Calculations on a (11-20) slab of TiNb3C2Ge2 [#156] (4.7 Å film) with r2SCAN yield a D(E) averaged from about 0.2 eV below to about 0.2 eV above E_F of 0.401 states/eV per atom.
Calculations on RuUB4 [#65] with HSE06 yield a calculated energy band gap of 0.00 eV.
Calculations on a neutral missing molybdenum atom (V_Mo) in ordered W0.625Mo0.375 [#155] (32-atom cell) with r2SCAN yield a mean outward relaxation of the nearest neighbours around the defect of -0.030 Å and a maximum displacement of a host atom from its unrelaxed position of 0.093 Å.
Calculations on the (11-20) surface of EuPdP [P63/mmc] (8.2 Å film) with PBEsol yield a mean NN distance of 2.552 Å, a height difference between the highest and lowest nuclei in the film of 6.186 Å and a separation of the closest pair of atoms of 2.329 Å.